DFT results

| Crystal | Symmetry | Theory | ΔHf [eV/atom] |
|---|---|---|---|
| CaLaCrTiO6 | P21 | r2SCAN+U | -3.32 |
| Ca2PrZn | I4/mmm | r2SCAN+rVV10 | -0.15 |
| CsCu4Se3 | P4/mmm, No. 123 | DFT-r2SCAN | -0.46 |
| WSi | P2_13, No. 198 | DFT-r2SCAN | -0.15 |
| Ca2MnO4 | I4/mmm, No. 139 | DFT-r2SCAN | -2.82 |
| Y4BiTe7 | P-4m2 | r2SCAN+rVV10 | -1.34 |
| Co3Pt7 | C2/m, No. 12 | DFT-r2SCAN | -0.12 |
| W4MoO12 | P1 | r2SCAN+U | -2.02 |
| Na2Sr2Si5O13 | P-1 | DFT-r2SCAN | -3.00 |
| Li2BaPbO4 | I-42m, No. 121 | PBE0 | -1.76 |
| WAl5 | P6_322, No. 182 | DFT-r2SCAN | -0.18 |
| BiInO4 | Cmmm | DFT-r2SCAN | -1.29 |
| Ca3Pt7Si4 | C2/m, No. 12 | DFT-r2SCAN | -1.00 |
| Fe3Co4Ge | R-3m, No. 166 | DFT-r2SCAN | -0.21 |
| La3SnN | Pm-3m, No. 221 | r2SCAN+rVV10 | -1.19 |
| β-K2Hg3Ge2S8 | - | r2SCAN+rVV10 | -0.66 |